DFT results

Crystal; Symmetry; Case; Method; Result; measured
MgCd2HgSe4; Pmm2; -; DD-r2SCANH; "computed largest energy gap near the Fermi level 1.444 eV; computed HOMO-LUMO energy gap ΔEHL 1.444 eV"; -
CaAl₂S₂Se₂; Cccm; neutral calcium vacancy (V_Ca), 56-atom cell; DD-PBE0; "computed largest energy gap near the Fermi level 3.837 eV; max. atomic spin moment ms 0.100 μB"; -
KAgF4; I4/mcm; O substituting for F, 3.12% O; HSE; "computed largest energy gap near the Fermi level 3.119 eV; computed HOMO-LUMO energy gap ΔEHL 3.119 eV; net spin magnetic moment per cell 1 μB; max. atomic spin moment ms 0.895 μB"; -
litharge (lead(II) oxide); -; cadmium substitutional on lead (Cd_Pb), 1 in 16; r2SCANh+SOC; "computed largest energy gap near the Fermi level 2.208 eV; computed HOMO-LUMO energy gap ΔEHL 2.208 eV"; undoped PbO (α, P4/nmm): band gap = 1.96 eV (direct)